Calculated properties

At the r²SCAN+rVV10//rev-vdW-DF2 level, the reaction CO* → C* + O* on Si-terminated C54-TiSi2(111) (remark: not checked against measurements; the surface itself rearranges) shows an energy of reaction with all species adsorbed separately of -1.06 eV. According to r²SCAN ΔSCF, P on Al's site in wurtzite AlN in P63mc (charge 0, atom: P with 3 N at 1.78 Å, part of the defect) (remark: such values missed their lab check, which had only other elements) has a P 2p XPS chemical shift vs. P on the Al site (q = +2) of -3.31 eV, an initial-state component of the P 2p XPS chemical shift, referenced to phosphorus substituting for aluminum in the +2 charge state of -3.22 eV and a final-state component of the P 2p CLS (vs. P_Al with q = +2) of -0.09 eV. At the transition-state theory on r²SCAN+rVV10 level, the reaction Mo(C6H6)2 → C12H11Mo* + H* (by C-H scission, on the surface's metal atoms) at a full inhibitor layer of aniline (bound by aniline → C6H6N* + ½ H2; 4.5 per nm²) on bare (100) face of TiN (supercell area 1.78 nm², p_gas = 10 Pa) (remark: not checked against measurements; a spectator ligand has slipped on or left its metal; a structure isn't fully relaxed; assumes that the H is carried off; other bonds change too; with estimated vibrations) shows a log10(r_net / s⁻¹) per site at 150 °C, competing reactions neglected of -41.8, a log10(r_net / s⁻¹) per site at 250 °C, competing reactions neglected of -33.8 and a log10(r_net / s⁻¹) per site at 350 °C, competing reactions neglected of -28.3. According to DFT (PBEsol), cleavage through a sheet of Al on Co sites in the (0001) plane of cobalt (Co) in P63/mmc, no. 194 (aluminum sheet concentration 4.78/nm², equivalent to 1 in every 4 primitive planar cells, neutral supercell, split at an interlayer distance of 1.98 Å) (remark: not checked against measurements) has a change in rigid work of separation per Al atom relative to the pure crystal of -0.43 eV, a critical cleavage stress σ_c for rigid separation of 34.4 GPa and a change in peak cohesive stress (σ_max − σ_max,pure)/σ_max,pure of -5.1 %. At the RPBE at r²SCAN's lattice level, a nitrogen-on-oxygen substitution complexed with a carbon-on-silicon substitution (N_O–C_Si) in α-quartz silica (charge 0, C1 symmetry, local vibrational mode: the 2nd highest of 4, mainly a stretch of O-C, in a phonon gap) (remark: its lab check passed, but had no case like this) shows a harmonic vibrational wavenumber of 919 cm⁻¹. At the HISS level, a lanthanum-site vacancy (V_La) in hexagonal lanthanum oxide in P-3m1, no. 164 (total magnetic moment 1 μB for q = -2 and 0 μB for q = -3) (remark: one charge is never the lowest (negative U); from an extrapolated curve; such values missed their lab check) shows a Franck–Condon energy E_FC in final charge state -2, from the ground-state geometry of initial charge state -3 of 1.21 eV and a Huang–Rhys factor S for relaxation in charge state -2 from the geometry of charge state -3 of 46. At the rev-vdW-DF2 level, the loss of one H atom from adsorbed AlHCl2 to the Al/Co-terminated CoAl(110) surface, leaving AlCl2* and H* shows an Al–H distance in the transition state, breaking bond of 2.33 Å, a modulus of the imaginary harmonic frequency of the transition structure on a rigid slab of 377 cm⁻¹ and a q_ads(TS), net Bader charge of 0.04 e. At the HSE06-D3//r²SCAN+rVV10 level, HCl adsorbed on amorphous Ta2O5 with 4.7 OH per nm² (coverage 0.79 per nm², reacted: split into Cl (on Ta) and H (on O), 1 Cl-H bond opened) (remark: not checked against measurements; one small patch, and a learned potential made the glass; the surface is metastable, as it has a lower form; other products may be lower) shows a reaction energy for chemisorption from the gas, with reaction at the surface (negative = exothermic) of -1.39 eV. According to harmonic transition-state theory on RPBE//rev-vdW-DF2, the reaction Ta(NH2)Br4* + H* → Ta(NH2)Br3* + HBr* on N-terminated ε-TaN(10-11) (remark: a reactant or product has no intact minimum) has a log10 of the reverse reaction rate per site in s⁻¹ at unit coverages and 300 °C of -1.9. At the PBE0-D3(BJ)//ωB97X-D3(BJ) level, gaseous TeCl3 (name: tellurium trichloride) (remark: this method's mean absolute error is over its lab check's limit) shows an EA_adiab of 3.64 eV. According to r²SCAN on HSE06 geometries, Al on Hf's site next to interstitial H in monoclinic HfO2 in P21/c (charge -1, spin 1/2, about C1 symmetry, nucleus: Hf with 7 O at 2.05 to 2.24 Å, 3.43 Å from the atom with the most spin) (remark: hardly checked against measurements for such a metal; this charge is never the stable one; the orbital term is left out, and may be large; the isotropic part lacks core polarization) has an isotropic hyperfine coupling constant of ¹⁷⁷Hf of 15.3 MHz and a dipolar ¹⁷⁷Hf hyperfine coupling constant T (A∥ = a_iso + 2T) of -0.99 MHz. According to r²SCAN+rVV10, one Cl2 molecule in organosilicate glass (SiCOH) with CH3/Si = 2/3 (Si27C18O45H54 model) (remark: not checked against measurements; the glass is a bond-switching model; for the intact gas, which may also react with the glass; in some cells a lower path may be missing, or the top is approximate, as no saddle converged, or what the saddle joins is unconfirmed) has a median of E_TS − E_gas for permeation over 5 cells (TS: highest point of the easiest path through the glass, gas: free-gas reference state) of 0.32 eV, a zero-point-corrected permeation barrier (maximum along the most favorable pathway through the glass, referenced to the isolated gas-phase species, median of 5 simulation cells) of 0.35 eV, an energy barrier for diffusion along the easiest path through the glass (highest point minus lowest-energy site, median of 5 supercells) of 0.78 eV and a ZPVE-corrected diffusion energy barrier (top of the easiest percolation path through the glass, lowest-energy site taken as zero, median over 5 cells) of 0.79 eV.